We ran r2SCAN meta-GGA on tungsten disilicide (I4/mmm) (C11b structure, under a constant hydrostatic pressure of 8 GPa, in tension along [001], other stresses relaxed, stress and strain counted from the hydrostatic state) (remark: past the first instability in r2SCAN) and found that its shortest interatomic distance d(W–Si) at the highest stress for pairs that were neighbours before straining is 2.6 angstrom, its length of the longest original W–Si bond at the stress maximum is 3.11 angstrom, its shortest interatomic distance d(Si–Si) at the highest stress for pairs that were neighbours before straining is 2.75 angstrom and its largest separation of initially neighboring silicon atoms at the highest stress reached is 2.86 angstrom. We ran r2SCAN meta-GGA on the C11b MoSi2 (112)[1-10] symmetric tilt GB with W on Mo sites (1.22 solute atoms per nm²) (remark: the solute's site lies off the boundary plane) and found that its nearest-neighbor W-Si distance (shortest) is 2.59 angstrom, its QTAIM (Bader) atomic charge of the W solute is 0.32 e and its change in grain boundary normal expansion with respect to the clean boundary is 0.00 angstrom.